vdW-DF-C09 predicts that Ti6In2N (space group P-3m1) (under an applied pressure of 4.5 GPa) has a DOS within ~0.2 eV of E_F of 1.175 states/eV per atom.
TASK gives CdPt5Pd2 (space group I4/mmm) (+1.8% shear deformation between [001] and [100]) a DOS within ~0.2 eV of E_F of 1.072 states/eV per atom.
MS-B86bl predicts that Nb3IrPdIn3 (space group P-6) has a DOS within ~0.2 eV of E_F of 0.689 states/eV per atom.
DFT (LDA) gives HfAlGe (space group Cmcm) a DOS within ~0.2 eV of E_F of 0.431 states/eV per atom.
DFT-r2SCAN gives Ti3Au (space group Pm-3n) (using the Zr3Au cell parameters) a DOS within ~0.2 eV of E_F of 1.293 states/eV per atom.
DFT (LDA) gives PtNiF2 (space group R-3m) a DOS within ~0.2 eV of E_F of 0.804 states/eV per atom, an average Fermi velocity of 2.423 10⁵ m/s, a degree of spin polarisation around E_F of 3.11 % and a maximum site-projected spin moment of 1.563 μ_B.
r²SCAN+D3(BJ) gives NbSn2S2Se4 (space group P3m1) a DOS within ~0.2 eV of E_F of 0.539 states/eV per atom.
DFT-PBEsol predicts that Pt2Zn4AlSi (space group P-6m2) has a DOS within ~0.2 eV of E_F of 0.160 states/eV per atom.